DFT results

PBEsol on r2SCAN geometries gives Ru diffusing by the vacancy mechanism in ZrN [Fm-3m] (on N's site, paired with a vacancy of N) (remark: not checked against measurements; activation energies built on it missed their lab check) a 3D migration barrier of 3.08 eV and a highest transition-state energy among the impurity hops, referenced to the ground-state impurity–vacancy complex of 1.77 eV.
PBE0-D3(BJ)//ωB97X-D3(BJ) gives gaseous Nb(vinyl)Cl4 (name: tetrachloro(vinyl)niobium) (remark: not checked against measurements) a vertical ionization potential of 9.99 eV, an IE_ad (rearranged cation structure) of 8.30 eV, a VEA of 2.42 eV, an electron affinity E(optimized neutral) − E(optimized anion) of 2.79 eV and a vertical electron detachment energy of the anion of 3.03 eV.